DFT results

RbLiWO4 (I-4), (100) surface, 5.8 Å film
functional: HSE06
surface energy γ: 0.22 J/m²

Zn₂Cd₃Mg₃O₈ (#12), neutral point defect Cd_{Zn}, 32-atom simulation cell
functional: HSE06
theoretical widest band gap in the vicinity of the Fermi level: 2.558 eV
theoretical energy gap between occupied and unoccupied states: 2.558 eV

MnSr₂O₃F (#129), (100)-oriented surface, thickness t = 3.8 Å
functional: r²SCAN+rVV10
remark: not the ground state
magnetization M: 0.57 μ_B/atom

YLa₄Se₅ (#139), point defect Te_{Se} (next to 6 La), 1-in-25 replacement
functional: r2SCAN
DOS within ~0.4 eV of EF: 0.568 states/eV per atom

CuAu₃ (#139), (100)-oriented surface, thickness t = 4.0 Å
functional: HSE12s
remark: doubtful: it includes the strain energy of another functional's geometry
surface energy γ: 1.07 J/m²

Rh₃Mn₂Sb (#164)
functional: HSEsol
DOS within ~0.2 eV of EF: 0.212 states/eV per atom
spin polarisation of the electronic states near the Fermi level: 71.66 %
max. atomic spin moment ms: 4.217 Bohr magnetons

Zn₃MgO₄ (#12), (100)-oriented surface, thickness t = 11.0 Å
functional: HSE06
ionization potential (IP): 6.81 eV

cubic Rh₂CuO₄, point defect P_{O}, 1-in-16 replacement
functional: r2SCAN
a-axis lattice constant: 8.582 angstrom
average bond length at the dopant site (4 nearest neighbors): 2.188 angstrom
lattice volume change on a per-atom basis: 2.646 %